DFT results

According to DSH, monoclinic C$_6$Br$_4$O$_6$Ru$_2$ (C2/m) (at p = 1 GPa) has a calculated band gap of 5.1 eV.
At the DFT (LDA) level, monoclinic CoTe$_5$ (P2/m) shows a calculated band gap of 0.0 eV.
According to r²SCAN+SOC, tetragonal In$_3$BN$_2$P$_2$ (P$\bar{4}$m2) (biaxial ε$_∥$ = +1.5%, (001) plane) has a calculated band gap of 0.0 eV.
At the DFT-HSE06 level, TiZrMoIr (F-43m) shows a calculated band gap of 0.0 eV.
According to DFT-HSE06, LuAgSSe (R-3m) has a calculated band gap of 2.3 eV.
At the DFT-HSE06 level, InGaS2 (Pmn21) shows a calculated band gap of 2.2 eV.
At the mBEEF level, tetragonal Ag$_2$PS$_4$ (I$\bar{4}$2m) shows a calculated band gap of 0.0 eV.
According to DFT-HSE06, InGaAl4P6 (P3m1) (-3% biaxial strain in the (0001) plane, other dimensions held) has a calculated band gap of 1.4 eV.